Simulation summary

| Compound | System | Method | Remark | Segregation energy from the film center, negative if favorable [eV per Sr] |
|---|---|---|---|---|
| a free-standing (111) film of 6 cation layers cut from polar orthorhombic (Pca21) ZrO2 | polar axis c, with 1 × (OH⁻ added on the positive face and H⁺ added on the negative face), doped with 1 Sr for Zr and 1 O vacancy per 46 Å² cell, dopants in the outermost cation layer at the polarization's positive face | one-shot HSE06 on r2SCAN+rVV10 orbitals and geometries | the same calculation in r2SCAN+rVV10 missed its lab check; includes a lasting rearrangement of the host; the doped film is only metastable with the dopants in the middle | -2.828 |